At the r2SCAN level, ScIr4Ge2 (P42/mnm) shows a Re εr at 633 nm wavelength of 6.2 and an ε″(633 nm) of 28.
At the r2SCAN level, LaNi2Si2N (I4/mmm) shows a Re εr at 633 nm wavelength of 1.8 and an ε″(633 nm) of 7.8.
At the r2SCAN level, ZnRh5Sc2B2 (P4/mbm) shows a Re εr at 633 nm wavelength of 4.3 and an ε″(633 nm) of 19.
At the r2SCAN+rVV10 level, AlY2Te (Cmcm) shows a Re εr at 633 nm wavelength of 0.23 and an ε″(633 nm) of 12.
According to r2SCAN, AlW5Ta6 (Immm) has a Re εr at 633 nm wavelength of -0.60 and an ε″(633 nm) of 27.
At the r2SCAN level, SnIn8La2 (P4/mmm) shows a Re εr at 633 nm wavelength of -18 and an ε″(633 nm) of 24.
According to r2SCAN, GaAu3Ag (P21/m) has a Re εr at 633 nm wavelength of -18 and an ε″(633 nm) of 14.
At the r2SCAN level, Rh2ZrAl (I4/mmm) shows a Re εr at 633 nm wavelength of 6.2 and an ε″(633 nm) of 20.